Computed values

When MnCrB4 [P6/mmm] is calculated with MS-PBEl (remark: doubtful), the formation energy is -0.29 eV per atom.
When Pt4MgEu3 [P4/mmm, No. 123] is calculated with DFT-PBEsol (remark: without LO-TO splitting), the highest zone-center phonon is 272 cm⁻¹.
We ran DFT-PBEsol on MoNbC2 [P-6m2, No. 187] and found that its density of states within about 0.4 eV of the Fermi level is 0.512 states/eV per atom and its energy relative to the P-62m order is -10.58 meV/atom.
We ran r²SCAN+D3(BJ) on Hf3S2Se2Te2 [P3m1, No. 156] and found that its formation energy is -1.46 eV per atom.
We ran GFN1-xTB (tight binding) on W4S7Te [P3m1, No. 156] and found that its elastic constant C33 is 101.8 GPa, its elastic constant C44 is 16.58 GPa and its Poisson's ratio (Hill average) is 0.236.
When Hg2CdMgSe4 [P3m1, No. 156] (30% unlike-species pairs, P3m1 ordering) is calculated with DFT-HSE06, the volume is 28.6 Å³ per atom.
We ran DFT-PBEsol on PbBeMgSiAs4 [C2, No. 5] and found that its volume is 23.3 Å³ per atom.
We ran DFT-r2SCAN on AlCoFe2Sc2 [C2/m, No. 12] (biaxially strained by +2% in the (100) plane) and found that its magnetic moment is 0.66 μB per atom.
We ran DFT-PBEsol on Co21Mn2B6 [Fm-3m, No. 225] and found that its density of states within about 0.4 eV of the Fermi level is 1.226 states/eV per atom, its spin polarisation near the Fermi level is -19.63 % and its largest spin moment on one atom is 2.333 μB.
We ran DFT-PBEsol on Ag3GeF7 [R3m] (on the lattice of Ag3TiF7) and found that its median energy of the optical transitions is 6.965 eV.
When InGa3N2As2 [R3m] (at 12 GPa) is calculated with DFT-r2SCAN, the volume is 15.3 Å³ per atom.
We ran optPBE-vdW on K3AsP2 [C2/c, No. 15] (-0.8% [100] uniaxial strain) and found that its volume is 33.5 Å³ per atom.
We ran DFT-PBEsol on MnRh5 [P4/mmm, No. 123] and found that its volume is 13.0 Å³ per atom.
We ran MACE-MPA-0 (machine-learned potential) on ZnHgCd2S4 [R3m, No. 160] and found that its volume is 25.0 Å³ per atom.
When VCsCl6 [F-43m, No. 216] is calculated with DFT (LDA), the formation energy is -1.75 eV per atom.
We ran DFT-HSE06 on PdIr4Sc5 [P4/mmm, No. 123] (remark: doubtful: it includes the strain energy of another functional's geometry) and found that its formation energy is -1.22 eV per atom.
We ran DFT-HSE06 on TlSnAgS3 [Cmcm, No. 63] (biaxially strained by -0.8% in the (001) plane) and found that its onset of strong absorption (10 per μm) is 2.183 eV, its reflectance at 589 nm is 34.64 %, its refractive index at 589 nm is 3.822, its refractive index at 193 nm is 1.584 and its extinction coefficient at 193 nm is 1.960.
When Cd2Zn4NiTi [P4/mmm, No. 123] is calculated with DFT (LDA), the density of states within about 0.2 eV of the Fermi level is 0.408 states/eV per atom.
When Ba4Hf3SnO12 [P4/mmm] is calculated with SevenNet-l3i5 (machine-learned potential), the formation energy is -3.09 eV per atom.
When PdCsC2N2Br [I4/mmm, No. 139] (under an applied pressure of 2 GPa) is calculated with DFT-HSE06, the change in volume is -12.52 %.
When C18H14O2Se2 [P-1, No. 2] (under an applied pressure of 4 GPa) is calculated with rVV10 (remark: without LO-TO splitting), the highest zone-center phonon is 3140 cm⁻¹.
We ran PET-OMAD-S (machine-learned potential) on Cd3Mg3S4Se2 [P3m1, No. 156] and found that its bulk modulus is 54 GPa.
When La2CI2 [P-3m1] is calculated with BEEF-vdW (remark: without LO-TO splitting), the highest zone-center phonon is 401 cm⁻¹.
We ran DFT-PBEsol on InRuMg [Amm2, No. 38] (biaxially strained by -2.4% in the (001) plane) and found that its energy relative to the unstrained cell is 14.82 meV/atom and its mean in-plane stress, positive in tension is -6.006 GPa.